Computed values

* YTlTe2 (C2/m): DFT-PBEsol compression modulus 36 GPa
* K2PtH4 (I4/mmm): DFT (LDA) cell volume per atom 16.6 Å3/atom
* CrSi2 (Fddd), +3% biaxial (001) strain at constant perpendicular cell length: DFT-PBEsol computed energy gap 0.00 eV; vs lab value: unstrained CrSi2 (hexagonal): band gap 0.35 eV (indirect, optical measurements)
* WNi3 (I4/mmm): DFT-PBEsol C13 215.7 GPa, C33 390.6 GPa, C44 160.3 GPa, Voigt-Reuss-Hill Poisson ratio ν_VRH 0.320, polycrystalline longitudinal sound velocity 5.740 km/s, aggregate shear-wave velocity VS 2.954 km/s
* NiAg2 (I4/mmm): AM05 heat of formation 0.18 eV atom⁻¹
* FeNi4 (Immm), +3% biaxial (100) strain at constant perpendicular cell length: DFT-PBEsol (remark: without LO-TO splitting) ω_max(Γ) 241 cm⁻¹
* LiTaPtZn (F-43m): WC me* 0.34 m_e
* K2LiScI6 (I4/m): DFT-PBEsol mean electronic dielectric constant ε∞ 4.449, orientationally averaged refractive index in the long-wavelength limit 2.109, double refraction (ne − no) -0.033
* ordered Cd0.25Hg0.25Zn0.5S (I-42m), same cell size and shape as MgHgZn2S4: DFT-r2SCAN mean nearest-neighbour (NN) spacing 2.376 angstrom, mean bond length between the Cd site and its 4 nearest neighbours 2.505 angstrom
* ordered WSe1.5Te0.5 (P3m1), +3% (0001) biaxial strain: rVV10 ΔE vs. the undeformed cell 22.36 meV atom⁻¹, average in-plane normal stress (+ tensile, − compressive) 5.051 GPa
* ordered SrSe0.25S0.75 (Pm-3m): DFT-r2SCAN me* 0.41 m_e
* BeZnTe2 (I-42d): r2SCAN+D4 (remark: doubtful: it includes the strain energy of another functional's geometry) relative energy vs. the P-4m2 polymorph -12.47 meV atom⁻¹
* Sr2ScBiO6 (R-3): DFT-HSE06 heat of formation -2.48 eV atom⁻¹
* YV2Ga2 (I4/mmm), at 10 GPa: DFT-HSE06 lowest ω_opt(Γ) (< 0 if imaginary) 157.2 cm⁻¹
* thortveitite-type Sc2Ge2O7 (C2/m), -3% (100) biaxial strain: DFT-PBEsol ΔE vs. the undeformed cell 12.48 meV atom⁻¹, average in-plane normal stress (+ tensile, − compressive) -5.377 GPa
* B2 ScIr (Pm-3m): DFT-PBEsol compression modulus 184 GPa